Calculated properties

formula, space group, functional, shear modulus of elasticity [GPa], modulus of elasticity in tension [GPa], Poisson's ratio ν, ρ [g cm⁻³], bulk modulus B [GPa], Ranganathan–Ostoja-Starzewski anisotropy index
orthorhombic Hf1 Nb6 Ta5, #71, r2SCAN meta-GGA, 43.5, 120, 0.39, 12.4, 176, 0.09